Crystal, Symmetry, Case, Functional, Remark, Result
dissociation of adsorbed SiI3CH3 into SiI2CH3* and I* on Si-terminated t-WSi2(112) (tetragonal), -, -, harmonic transition-state theory on optB88-vdW//rev-vdW-DF2, the same calculation in rev-vdW-DF2 missed its lab check on barriers, base-10 logarithm of the forward reaction rate constant in s⁻¹ at 200 °C 10.3; base-10 logarithm of the forward reaction rate constant in s⁻¹ at 300 °C 10.8; base-10 logarithm of the forward reaction rate constant in s⁻¹ at 400 °C 11.1; log10 of the reverse reaction rate per site in s⁻¹ at unit coverages and 300 °C -3.0; log10 of the reactive sticking coefficient at 300 °C -0.1
Al(C2H5)3 + CoCl2 → Al(C2H5)3Cl + CoCl reaction with all species adsorbed on Al/Co-terminated CoAl(110), -, -, harmonic transition-state theory on optB88-vdW//rev-vdW-DF2, "the same calculation in rev-vdW-DF2 missed its lab check on barriers; only an estimate, as no saddle converged", "log10(kf/s⁻¹) at 200 °C, per site at unit coverages 12.1; log10(kf/s⁻¹) at 300 °C, per site at unit coverages 12.1; log10(kf/s⁻¹) at 400 °C, per site at unit coverages 12.0"
3C-SiC (F-43m) with N on 6.25% of the Si sites (3.0×10²¹ cm⁻³), -, "periodic array of neutral dopants, at the undoped r2SCAN lattice, site symmetry 3m, no spin-orbit coupling", TASK on r2SCAN geometries, not checked against measurements, "dopant-induced shift of the lowest split conduction-band-edge level in the minority spin channel -0.122 eV; spectral weight, lowest split CBM level (minority spin) 17 %; minority-spin CB edge shift (doped − undoped), second-lowest split level 0.328 eV; 2nd-lowest Ec sublevel spectral weight (minority spin) 64 %; shift on doping of the third-lowest level into which the conduction band edge splits (minority spin) 0.517 eV; spectral weight of the third-lowest level into which the conduction band edge splits (minority spin) 8 %"
PtO2 on the (111) surface of platinum, -, -, rev-vdW-DF2, this method missed its lab check, "adsorption energy E_ads (negative = bound) -3.01 eV; energy of formation from Pt(s), H2O(g) and H2(g) 3.12 eV"
orthorhombic Ta3N5, -, "Mo atom occupying a Ta lattice site (MoTa), Wyckoff position 8f, coordinated by 6 N at 2.09 Å on average", DD-RSH-CAM, -, highest stable defect charge state 1 e; lower end of the stable charge-state range -1 e
corundum (Al2O3), -, "Ag atom occupying an Al lattice site (AgAl), charge -2, atom: Al with 6 O at 1.87 to 1.95 Å, 3.0 Å from the defect", r2SCAN ΔSCF, "such values missed their lab check, which had only other elements", ΔEB(Al 2p) relative to the perfect crystal -1.20 eV; Al 2p initial-state CLS vs. defect-free bulk -1.20 eV; final-state contribution to the Al 2p core-level shift relative to the perfect crystal 0.00 eV
"isolated Mo atom on suspended defect-free single-layer 2H-MoS2, strained 6% biaxially in tension", -, at the top of the penetration barrier, r2SCAN+rVV10, -, out-of-plane distance from the centre plane of the sheet 1.89 Å; Mo Bader charge 0.96 e; m_Hirshfeld(Mo) 1.63 Bohr magnetons; total magnetization 2 Bohr magnetons; shortest molybdenum–sulfur distance 2.29 Å; minimum Mo-Mo interatomic separation 2.32 Å
"substrate-free Hf0.5Zr0.5O2 film with a thickness of 6 cation layers, cut parallel to the (001) plane of the polar Pca21 crystal", -, "polar axis c, Hf and Zr in alternate planes, 1×2 cell, with 2 × (OH⁻ added on the positive face and H⁺ added on the negative face), doped with 1 Si for Hf per 53 Å² cell, dopants in the outermost cation layer at the polarization's negative face", PBEsol on r2SCAN+rVV10 geometries, the same calculation in r2SCAN+rVV10 missed its lab check; includes a lasting rearrangement of the host; the doped film is only metastable with the dopants in the middle, Si segregation energy relative to the slab centre (negative if favourable) -1.982 eV per Si
Si-site As at the Σ11 symmetric tilt grain boundary with (113) boundary plane and [1-10] tilt axis in fluorite CoSi2, -, 0.94 nm² per solute atom, GGA-PBEsol, not checked against measurements, "solute binding energy at the most stable site relative to a substitutional site in bulk CoSi2, negative if bound -0.17 eV"
clean AlN(10-10) surface, -, "surface N atom (bonded to Al, and to N of the adsorbate; 0.7 Å above the adsorbate-free surface's top heavy atom) beside reacted NF3 (split into N (on N) and 3 × F (on Al)), surface coverage 1.08 nm⁻²", r2SCAN+rVV10, other products may be lower, N–Al bond length 2.23 Å; N–N_ads bond length 1.10 Å
"Al0.67Sc0.33N (wurtzite), Y content 4.17% of cation sites", -, "0 GPa, Al30Sc16Y2N48 quasirandom supercell, single configuration", r2SCAN+rVV10, -, effective CN of Al 4.0; average bond length of Al 1.911 Å; effective CN of Sc 4.0; average bond length of Sc 2.080 Å; effective CN of Y 4.2; average bond length of Y 2.218 Å
gas-phase dissociative ionization e⁻ + Zn(OtBu)2 → Zn(OtBu) + OtBu⁺ (rearranged) + 2 e⁻, -, -, ωB97M-V//ωB97X-D3(BJ), not checked against measurements, thermodynamic threshold (T = 0 K) 9.53 eV
"Si–Ti pair (neutral atoms, isolated)", -, "pair energy minus the sum of the isolated-atom energies, lowest state found", scalar-relativistic CCSD(T), not checked against measurements, interaction potential at an internuclear distance of 2 Å -1.205 eV
the gas-phase dissociation ZnCl2(OMe2)⁻ (in loosely held pieces) → ZnCl2⁻ + Me2O, -, -, ωB97M-V//ωB97X-D3(BJ), not checked against measurements, E_diss at 0 K 0.26 eV
a polycrystalline fcc Ir interconnect line with a 1 nm nonconducting liner, -, "trench twice as deep as wide, 295 K, diffuse walls, grain length a third of the conductor's width", r2SCAN + a Boltzmann-Landauer line model, not checked against measurements; some of the line model's inputs missed their lab checks; the functionals differ widely on the bulk resistivity, linear resistance (R per unit length) of the line in a 12 nm wide trench 1110 Ω/μm
amorphous InGaZnO_x (In/Ga/Zn molar ratio 2/1/1), -, "O atom (bonded to 1 In, 1 Ga and 1 Zn; 2.76 Å from the defect) at an O vacancy (charge 0; the missing O was bonded to 1 In and 2 Ga; nearest metals In at 1.5 Å, Ga at 1.7 Å, Ga at 2.8 Å, Zn at 3.2 Å and Zn at 3.3 Å)", LAK on r2SCAN geometries, such values missed their lab check; a learned potential made the glass, ¹⁷O quadrupolar coupling constant C_Q 4.96 MHz
amorphous Si3N4 with 4.3 NH2 and 4.3 NH per nm², -, "N atom (bonded to 2 C and Sn; one of 3 alike) of intact adsorbed Sn(NMe2)4, coverage 0.86 per nm²", HSE06 ΔSCF on r2SCAN+rVV10 geometries, "its lab check passed, but had no case like this; one small patch, and a learned potential made the glass; the surface is metastable, as it has a lower form; partly dissociated, with a bond stretched by over 18%; a bond of the surface opens", BE(N 1s) relative to E_vac of the surface prior to adsorption (single-line experimental calibration) 402.52 eV; N 1s CLS relative to the substrate component 1.45 eV
InP, -, "P–Si complex (PIn–SiIn), charge +1, Cs symmetry, local vibrational mode: the 8th highest of 10 found about its light atoms, in a phonon gap", r²SCAN, "its lab check passed, but had no case like this; the defect has a further local mode, which wasn't calculated; further local modes may be missing", harmonic vibrational wavenumber 209 cm^-1; harmonic LVM frequency ω with ³⁰Si instead of ²⁸Si as the defect Si atom 207 cm^-1
a-HfO2 slab with 6.7 surface OH per nm², -, "reaction [C4H9S]* + HfCp2Cl2 → Cl* + [C4H9S]Hf(C5H5)2Cl (HfCp2Cl2 = dichlorobis(cyclopentadienyl)hafnium) at a full inhibitor layer of butanethiol (bound by BuSH + OH* → C4H9S* + H2O; 3.3 per nm²), less one molecule per cell,, A = 1.19 nm² per cell", r2SCAN+rVV10, "not checked against measurements; from a constrained structure, not a true saddle; one patch of a glass that a learned potential made; the constraint may raise the top; the products lie above the transition state", energy of the transition state with respect to the separated reactants 0.15 eV
monoclinic MoAl3, "C2/m, monoclinic", -, rev-vdW-DF2, -, enthalpy of formation at 298 K (harmonic approximation) -0.303 eV atom⁻¹
underdense amorphous InGaZnO4 of density 5.24 g/cm³, -, "In atom (bonded to 5 O; 3.67 Å from the defect) at interstitial H (charge -1; as a hydroxyl; nearest metals Ga at 2.4 Å, Zn at 2.5 Å, Ga at 3.1 Å, Ga at 3.6 Å and Zn at 3.6 Å)", r²SCAN, "not checked against measurements; a learned potential made the glass; it may ionize in a larger cell; metals trap two of the electrons, and in HSE06 such forms are almost never as stable as charge +1; includes a lasting rearrangement of the glass; without the cell's charged background, about 0.2 eV higher per unit of positive charge; with the core hole its sign may differ", initial-state contribution to the In 1s binding energy shift from the average over In atoms in the defect-free film 0.02 eV; initial-state In 1s core-level binding energy shift relative to the same atom in the defect-free structure -0.18 eV
"Be–O pair (neutral atoms, isolated)", -, "energy: CM frame, scattering: classical, potential: repulsive part, state: lowest found", scalar-relativistic MP2, not checked against measurements, momentum-transport cross section for collisions at 100 eV 1.09 Å²; momentum-transport cross section for collisions at 300 eV 0.460 Å²; momentum-transport cross section for collisions at 1000 eV 0.159 Å²
interstitial H in amorphous In-Zn-O with an In/Zn atomic ratio of 1/3, -, "model 3 (153 atoms/cell), Fermi level at EC, reservoir ½H2", r²SCAN, "a learned potential made the glass; the activation energy is too high, to judge by measurements", "formation plus migration energy for long-range diffusion, from the lowest-energy site, charge state +1 -0.33 eV"
gas-phase reaction AlBr3(SMe2) → AlBr3 + Me2S, -, -, a collision-limit estimate on CCSD(T)//PBE0-D3(BJ), not checked against measurements, log₁₀ of the upper-bound high-pressure-limit rate coefficient in s⁻¹ at 200 °C 5.0; log₁₀ of the upper-bound high-pressure-limit rate coefficient in s⁻¹ at 300 °C 7.3; log₁₀ of the upper-bound high-pressure-limit rate coefficient in s⁻¹ at 400 °C 9.0
single Cu adatom on clean GaN(10-10), -, -, GGA-PBEsol, the same calculation in r2SCAN+rVV10 missed its lab check on metal adatoms, "adatom adsorption energy E_ads (gas-phase atom as zero, negative if bound) -2.387 eV"
H diffusion along the Σ9 (221)[1-10] symmetric tilt grain boundary in fcc Rh, -, -, GGA-PBEsol, the same calculation in r2SCAN missed its lab check, ΔE for moving the solute from its most stable bulk Rh site to the segregation site (negative = downhill) -0.34 eV
bare Ni(111), -, "ordered monolayer of the thiol C2H6S (R-SH → RS* + ½ H2, R = ethyl)", rev-vdW-DF2, this kind of calculation missed its lab check, "most stable coverage by energy per molecule (among 3.85, 4.81 and 5.5) 3.85 molecules/nm²"
the gas-phase dissociative ionization e⁻ + TaF4(OH) → TaF4 + OH⁺ + 2 e⁻, -, -, PBE0-D3(BJ)//ωB97X-D3(BJ), not checked against measurements, thermodynamic threshold (T = 0 K) 17.85 eV
amorphous In-Ga-Zn oxide (In:Ga:Zn = 2:1:2), -, "Zn atom (neighbours O at 1.93, 1.97 and 2.01 Å; H at 1.62 Å; nearest metal Zn at 3.00 Å; 1.62 Å from the defect) at interstitial H (charge -1; as H on metal; nearest metals Zn at 1.6 Å, In at 2.1 Å, Zn at 2.5 Å, Ga at 2.5 Å and Zn at 3.2 Å)", r2SCAN ΔSCF, "not checked against measurements; a learned potential made the glass; usually not the lowest form at this charge; includes a lasting rearrangement of the glass; without the cell's charged background, about 0.2 eV higher per unit of positive charge", Zn 2p BE shift vs. mean Zn BE of the defect-free film -0.31 eV
"hydroxylated monoclinic ZrO2(-111), with 2.3 terminal OH, 2.3 bridging OH and 2.3 H2O per nm²", -, "reaction O-H* + GaMe3 → O-GaMe2* + CH4 (first ligand exchange), 1.33 nm² cell", ωB97M-V//r2SCAN+rVV10, not checked against measurements; other bonds change too, reactant adsorption energy (negative if bound) -1.10 eV
gas-phase proton-transfer reaction SiH2Cl2 + H2O2 → SiH2ClOOH + HCl, -, -, ωB97M-V//ωB97X-D3(BJ), -, "enthalpy of reaction at 298 K -1.0 kJ/mol; ΔG_rxn (100 °C, 1 bar) 2.7 kJ/mol; ΔG_rxn (200 °C, 1 bar) 3.6 kJ/mol; ΔG_rxn (300 °C, 1 bar) 4.4 kJ/mol; ΔG_rxn (400 °C, 1 bar) 5.0 kJ/mol"
"hydroxylated ZnO (wurtzite) (0001), 5.6 bridging OH/nm^2", -, "reaction OH* + aniline → NHPh* + H2O (surface group's replacement), A = 1.08 nm² per surface cell", rev-vdW-DF2//r2SCAN+rVV10, not checked against measurements; the polar slab has an unscreened field; the product isn't quite the equation's, "ΔE_rxn from the separated reactants to the separated products 0.22 eV; product-complex energy relative to the separated reactants (products adsorbed, not yet desorbed) -1.12 eV; energy needed to release the adsorbed product into the gas phase 1.34 eV"